{"formula": "amorphous InGaZnO4", "case": "O atom (bonded to 1 In, 1 Ga and 2 Zn at 1.89 to 2.30 Å), defect-free, quenched sample 3", "xc": "LAK on r²SCAN geometries", "remark": "such values missed their lab check; a learned potential made the glass", "C_Q (e²qQ/h) of ¹⁷O [MHz]": 2.72}